monoclinic AuAgTe2 in C2/m by DFT-LDA -> volume 24.4 Å³ per atom
orthorhombic AlCuZr in Imma by r2SCAN meta-GGA -> spin polarisation near the Fermi level -3.38 %, largest spin moment on one atom 0.712 μB
monoclinic PdB2O4 in C2/c by vdW-DF2 -> density of states within about 0.4 eV of the Fermi level 0.353 states/eV per atom
trigonal VReS3Se in P3m1 by HSE06+D3(BJ) -> calculated band gap 0.00 eV
tetragonal V2TiSi2 in P4/mbm by GGA-PBEsol -> volume 13.4 Å³ per atom
orthorhombic GaIn2Zn3Pd3Rh3 in Cmm2 by r2SCAN meta-GGA -> formation energy -0.55 eV per atom
monoclinic CaAsN in P21/m by GGA-PBEsol -> formation energy -0.71 eV per atom
tetragonal IrNiRu in I4mm, at the lattice parameters of RuNiCu by r2SCAN+rVV10 -> density of states within about 0.2 eV of the Fermi level 1.172 states/eV per atom, mean Fermi velocity 4.185 10⁵ m/s, Drude plasma energy (mean over directions) 7.778 eV, Drude plasma energy (in the basal plane) 8.121 eV, Drude plasma energy (along c) 7.042 eV, resistivity times mean free path, ρλ (mean over directions) 4.358 10⁻¹⁶ Ω m²